[r2SCAN+D4, harmonic] hexagonal antimony pentachloride (SbCl5) (P63/mmc): lowest optical phonon frequency ω_opt(Γ) in r2SCAN (< 0 if imaginary) = -13 cm-1, ω_max(Γ) (r2SCAN, no LO-TO splitting) = 383 cm-1, lowest wavenumber of the cell-doubling phonons calculated with r2SCAN (negative if imaginary) = -13 cm-1, r2SCAN most negative phonon frequency (0 if no imaginary modes) = -13 cm-1, phonon cutoff frequency from r2SCAN = 402 cm-1